DFT results

- hexagonal BN, nitrogen vacancy next to aluminum on the boron site, at the measured lattice, charge 0, spin 1/2, about C2 symmetry, nucleus: B with 2 N at 1.43 Å, with the most spin, mean of 2 alike: PBEsol on HSE06 geometries a_iso(¹¹B) 217 MHz, dipolar hyperfine coupling T of ¹¹B (A∥ = a_iso + 2T) 18.5 MHz, CQ(¹¹B) 3.42 MHz, net unpaired spin inside the atomic Voronoi polyhedron 0.313 electrons